Within rev-vdW-DF2, TiCl4* dissociation to TiCl3* + Cl* on the (110) face of Al-terminated Al3Ti carrying 5.7 C2H5 per nm² (1.4 nm² surface supercell) (remark: this method missed its lab check on clean surfaces' barriers; the program warned about an electronic state; the layer rearranges into a higher form than its reference, and a lower one may exist; only an estimate, as no saddle converged; it binds differently on the clean surface) is found to have a change in apparent activation energy relative to the clean surface, both measured from the gas phase of 2.77 eV.
Within rev-vdW-DF2, the elementary step H2O* ⟶ OH* + H* on a Ru(0001) surface precovered with 2,4-dimethylpentadienyl (C7H11) at 1.3 nm⁻² (1.59 nm² cell, dmpd: 2,4-dimethylpentadienyl) (remark: this method missed its lab check on clean surfaces' barriers; the clean surface's cell may differ in width) is found to have a change in apparent activation energy relative to the clean surface, both measured from the gas phase of -0.08 eV.
the reaction Rh(acac)(cod)* → Rh(CH3C(O)CHC(CH2)O)(cod)* + H* on Rh(111) precovered with 4.5 C2H5 per nm² (1.57 nm² cell, acac: acetylacetonate, cod: 1,5-cyclooctadiene) was studied in r2SCAN+rVV10//rev-vdW-DF2 (remark: the same calculation in rev-vdW-DF2 missed its lab check on clean surfaces' barriers; the slab's lower magnetic state isn't used; it binds differently on the clean surface), where its change in apparent activation energy relative to the clean surface, both measured from the gas phase equals 2.78 eV.
the reaction AlI3* → AlI2* + I* on Al-terminated γ-TiAl(110) precovered with 8.8 Cl per nm² (1.37 nm² cell) was studied in r2SCAN+rVV10//rev-vdW-DF2 (remark: the same calculation in rev-vdW-DF2 missed its lab check on clean surfaces' barriers; the layer has a lower arrangement that the search missed; the surface itself rearranges; the layer rearranges into a higher form than its reference, and a lower one may exist; the search may have missed a lower arrangement of the layer; may include a further rebuilding of the surface; the layer is metastable; the slab's lower magnetic state isn't used; the clean surface's value is doubtful; it binds differently on the clean surface), where its change in apparent activation energy relative to the clean surface, both measured from the gas phase equals 1.53 eV.
the reaction H2O2* → OOH* + H* on Ir(111) precovered with 1.9 hfac per nm² (1.61 nm² cell, hfac: hexafluoroacetylacetonate) was studied in rev-vdW-DF2 (remark: this method missed its lab check on clean surfaces' barriers; the barrier may be far too high, as the path may not begin at the reactant's lowest pose; only an estimate, as no saddle converged; a reactant or product has no intact minimum; the clean surface's cell may differ in width; further bonds break past the saddle), where its change in apparent activation energy relative to the clean surface, both measured from the gas phase equals -0.12 eV.
the reaction Ni(EtCp)2* → Ni(EtCp)* + (EtCp)* on Ni/Si-terminated NiSi(111) precovered with 1.3 (EtCp) per nm² (1.54 nm² cell) was studied in rev-vdW-DF2 (remark: this method missed its lab check on clean surfaces' barriers; DFT didn't follow the whole path; the clean surface's cell may differ in width; the clean surface's value is doubtful), where its change in apparent activation energy relative to the clean surface, both measured from the gas phase equals 0.70 eV.
Within rev-vdW-DF2, the splitting of surface-bound AlH(CH3)2 into surface-bound Al(CH3)2 and H on the Al/Rh-terminated (110) face of RhAl already carrying 7.9 CH3 adsorbates per square nanometer (1.01 nm² surface supercell) (remark: this method missed its lab check on clean surfaces' barriers; the surface itself rearranges; the layer rearranges into a higher form than its reference, and a lower one may exist; it binds differently on the clean surface; the clean surface's value is doubtful) is found to have a change in apparent activation energy relative to the clean surface, both measured from the gas phase of 2.17 eV.
Within optB88-vdW//rev-vdW-DF2, Al(CH3)2Cl* → Al(CH3)Cl* + CH3* on CH3-precovered (7.8 nm⁻²) Al/Ir-terminated IrAl(110) (1.02 nm² surface supercell) (remark: the same calculation in rev-vdW-DF2 missed its lab check on clean surfaces' barriers; the barrier may be too high, as the path starts above the reactants' lowest state; a structure isn't fully relaxed; it binds differently on the clean surface; the clean surface's value is doubtful) is found to have a change in apparent activation energy relative to the clean surface, both measured from the gas phase of 3.66 eV.
the reaction AlH(CH3)2* → Al(CH3)2* + H* on Al-terminated θ-CuAl2(001) precovered with 9.6 Cl per nm² (1.46 nm² cell) was studied in RPBE//rev-vdW-DF2 (remark: the layer has a lower arrangement that the search missed; the surface itself rearranges; the layer rearranges into a higher form than its reference, and a lower one may exist; may include a further rebuilding of the surface; it binds differently on the clean surface), where its change in apparent activation energy relative to the clean surface, both measured from the gas phase equals 0.44 eV.
Within optB88-vdW//rev-vdW-DF2, the reaction NiCp(NO)* → Ni(cyclo[CCHCHCHCH])(NO)* + H* on Al/Ni-terminated NiAl(110) precovered with 3.0 (Cp) per nm² (1.64 nm² surface supercell) (remark: the same calculation in rev-vdW-DF2 missed its lab check on clean surfaces' barriers; the clean surface's cell may differ in width) is found to have a change in apparent activation energy relative to the clean surface, both measured from the gas phase of 0.55 eV.
Within rev-vdW-DF2, SiH2Cl2(a) → SiHCl2(a) + H(a) on Si-terminated TaSi2(10-12) predosed to a coverage of 17.7 Ta atoms/nm² (1.53 nm² surface supercell) (remark: this method missed its lab check on clean surfaces' barriers; the layer has a lower arrangement that the search missed; the barrier may be far too high, as the path may not begin at the reactant's lowest pose; the saddle is mainly another motion than the bond's breaking; the clean surface's value is doubtful; further bonds break past the saddle; it binds differently on the clean surface) is found to have a change in apparent activation energy relative to the clean surface, both measured from the gas phase of -0.02 eV.
Within r2SCAN+rVV10//rev-vdW-DF2, TiCl4(ads) → TiCl3(ads) + Cl(ads) on TiSi2(111) (C54 phase, Si termination, H precoverage 17.6 nm⁻²) (1.36 nm² surface supercell) (remark: the same calculation in rev-vdW-DF2 missed its lab check on clean surfaces' barriers; the layer has a lower arrangement that the search missed; the barrier may be too high, as the path starts above the reactants' lowest state; the surface itself rearranges; the search may have missed a lower arrangement of the layer; may include a further rebuilding of the surface; it binds differently on the clean surface) is found to have a change in apparent activation energy relative to the clean surface, both measured from the gas phase of 0.82 eV.
Within r2SCAN+rVV10//rev-vdW-DF2, dissociation of adsorbed HBr into Br* and H* on Mo(321) at a Br precoverage of 7.2 nm⁻² (1.11 nm² surface supercell) (remark: the same calculation in rev-vdW-DF2 missed its lab check on clean surfaces' barriers; the saddle is mainly another motion than the bond's breaking; the clean surface's value is doubtful) is found to have a change in apparent activation energy relative to the clean surface, both measured from the gas phase of 0.34 eV.
Within rev-vdW-DF2, SiHI2(a) → SiI2(a) + H(a) on Si-terminated Mo3Si(110) predosed to a coverage of 5.9 O atoms/nm² (1.35 nm² surface supercell) (remark: this method missed its lab check on clean surfaces' barriers) is found to have a change in apparent activation energy relative to the clean surface, both measured from the gas phase of 0.70 eV.
the surface reaction SiH3N(CH3)2_ad → SiH2N(CH3)2_ad + H_ad on Si-terminated MoSi2(112) (tetragonal phase) in the presence of 8.1 coadsorbed Cl per nm² (1.24 nm² surface supercell) was studied in RPBE//rev-vdW-DF2 (remark: the layer has a lower arrangement that the search missed; the saddle has no imaginary mode on a rigid slab; the surface itself rearranges; may include a further rebuilding of the surface; it binds differently on the clean surface), where its change in apparent activation energy relative to the clean surface, both measured from the gas phase equals 2.11 eV.
dissociation of adsorbed SiH2I2 into SiH2I* and I* on the Ru/Si-terminated (110) surface of CsCl-type RuSi at an I precoverage of 5.1 nm⁻² (0.97 nm² surface supercell) was studied in rev-vdW-DF2 (remark: this method missed its lab check on clean surfaces' barriers; the barrier may be too low, as DFT didn't follow the whole path; it binds differently on the clean surface; the clean surface's value is doubtful), where its change in apparent activation energy relative to the clean surface, both measured from the gas phase equals 1.89 eV.